DFT (PBE) run on orthorhombic CdAlIrS₄ (space group Imma, orthorhombic) finished: net spin moment = 0.00 μB per atom
r2SCAN+U run on rhombohedral Sr₃Ni₂O₆ (space group R3̄c, rhombohedral) (remark: the magnetic order is undecided) finished: largest local moment = 1.69 μ_B, spontaneous magnetization = 0.00 T, FM stabilisation energy against the most favourable competing order = 0.0 meV per magnetic atom
DFT (r2SCAN) run on tetragonal calcium diantimonide (CaSb₂) (space group P4/nmm, tetragonal) finished: E_f = -0.62 eV atom⁻¹
DFT (r2SCAN) run on Zn2Os(CN)6 (space group P-31m) finished: net spin moment = 0.00 μB per atom